We ran DFT-r2SCAN on a neutral Ag-on-Cu antisite (site 3 of 3) in AgCu7 [Cmmm] (32-atom cell) and found that its mean density of states in a window of roughly ±0.4 eV centred on E<sub>F</sub> is 0.276 states/eV per atom.